Calculated properties

With PBEsol, we obtain for a neutral nitrogen-site vacancy (VN) (next to 1 In and 5 Sc) in ordered Sc0.75In0.25N (space group Cmmm, No. 65) (32 atoms/cell) (remark: doubtful) a total spin moment ms of the cell of 0.325 μB and a maximum spin magnetic moment on a single atom of 0.031 μB.
Calculations on CeB6 (space group Pm-3m) with WC yield a net spin moment of 0.2 μB per atom.